We ran DD-PBE0 on HSE06 geometries on the Si self-interstitial in α-quartz SiO$_{2}$ (space group P3$_{2}$21, No. 154) (charge +3, spin 1/2, about C1 symmetry, nucleus: O with 2 Si at 1.58 to 1.67 Å, 1.58 Å from the atom with the most spin) (remark: this charge is never the stable one) and found that its ¹⁷O A$_{iso}$ is -76.3 MHz, its axial component of the ¹⁷O hyperfine tensor, (A∥ − A$_{iso}$)/2 is -8.96 MHz, its ¹⁷O NQCC is -5.28 MHz and its net spin within the atom's Voronoi cell is 0.046 electrons.

When Hf-site Ru in monoclinic HfO$_{2}$ (charge 0, spin 1, about C1 symmetry, nucleus: O with 3 Hf at 2.08 to 2.14 Å, 2.68 Å from the atom with the most spin) is calculated with DD-PBE0 on HSE06 geometries, the ¹⁷O A$_{iso}$ is -10.1 MHz, the axial component of the ¹⁷O hyperfine tensor, (A∥ − A$_{iso}$)/2 is -3.88 MHz, the ¹⁷O NQCC is 1.40 MHz and the net spin within the atom's Voronoi cell is 0.046 electrons.

When Si on Al's site next to a vacancy of O in alpha-Al2O3 (space group R-3c) (charge 0, spin 1/2, about C1 symmetry, nucleus: O with 1 Si at 1.81 Å and 3 Al at 1.88 to 1.98 Å, 1.81 Å from the atom with the most spin) is calculated with DD-PBE0 on HSE06 geometries (remark: this charge is never the stable one), the ¹⁷O A$_{iso}$ is -54.8 MHz, the axial component of the ¹⁷O hyperfine tensor, (A∥ − A$_{iso}$)/2 is -5.68 MHz, the ¹⁷O NQCC is -2.78 MHz and the net spin within the atom's Voronoi cell is 0.035 electrons.